Task: estimate the r2SCAN+rVV10 result for S5 Sn4 in No. 198.
Answer: cell volume per atom 27.1 A^3/atom

Q: What does r2SCAN give for the (0001) surface of HfTa8Pt8AuAl9 in P31m (remark: may be polar)?
A: The E_surf is 1.91 J m⁻².

Q: What does r2SCAN+U give for O38 Ti1 W18 in No. 143?
A: The B0 is 233 GPa.

Task: estimate the r2SCAN result for Ag1 S3 U1 in No. 62.
Answer: calculated Kane parameter Ep for the transition across the lowest direct bandgap 0.14 eV